Calculated properties

Within r2SCAN meta-GGA, a chlorine-for-oxygen substitution (site 2 of 4) in Ti$_3$SnO$_8$ (P2) (1 in 32) is found to have a substitution energy of 3.65 eV.

The (11$\bar{2}$0) surface plane of La$_2$NiCuGe$_2$ (P$\bar{6}$m2) (8.3 Å film) was studied in SevenNet-l3i5 (machine-learned potential), where its E$_{surf}$ equals 1.12 J/m^2.

Zr$_2$TiPd$_3$GeSi$_2$ (Imm2) was studied in HSE06 hybrid DFT, where its photon energy at which the absorption coefficient reaches 10 μm⁻¹ equals 1.856 eV, its 589 nm reflectivity equals 53.65 %, its index of refraction n for 589 nm light equals 5.862, its optical constant k at λ = 589 nm equals 1.871, its index of refraction n for 193 nm light equals 1.913 and its optical constant k at λ = 193 nm equals 2.540.

Sc2Fe3Cu (P63/mmc) was studied in HSE06 hybrid DFT, where its calculated band gap equals 0.00 eV.

Within PET-OMat-S (machine-learned potential), Sc$_4$Hf$_4$CoIr$_3$Cu$_4$ (P$\bar{4}$3m) is found to have an E$_f$ of -0.56 eV per atom.

Within DFT-LDA, K$_2$CdGeO$_4$ (I$\bar{4}$) is found to have a calculated minimum direct band gap of 2.448 eV.

Within PET-OMat-S+D3(BJ) (machine-learned potential), a cobalt-for-sulfur substitution (site 1 of 3) in hafnium trisulfide (P2$_1$/m) (1 in 24) is found to have a substitution energy of 1.64 eV.

RbKMgH$_4$ (I4mm) was studied in r2SCAN-L (remark: doubtful), where its harmonic average of the effective mass of holes over crystal directions equals 1.640 m0.

Within r2SCAN meta-GGA, Y2Sc3InN6 (Pmm2) is found to have a lattice parameter along the a axis of 3.306 Å, a unit-cell parameter b of 4.679 Å and a c-axis length of 9.914 Å.

A sheet of NiPSe3 (C2/m) (1 layer) was studied in GAM (remark: not the ground state; doubtful: it includes the strain energy of another functional's geometry), where its E$_f$ equals 0.01 eV per atom.

Within MACE-MPA-0+D3(BJ) (machine-learned potential), BiIn3Se6 (P21/m) is found to have an E$_f$ of -0.50 eV per atom.

Within DFT (PBEsol), a hafnium-for-titanium substitution in TiV$_5$ (C2/m) (1 in 4) is found to have a substitution energy of 0.44 eV.